Computed values

Task: estimate the PBEsol+D3 result for Ga2SiTe (I-42d, tetragonal) (+2% strain along the [001] axis, no transverse cell relaxation).
Answer: energy difference ΔE with respect to the unstrained lattice 2.811 meV/atom and uniaxial stress (tension positive) 1.801 GPa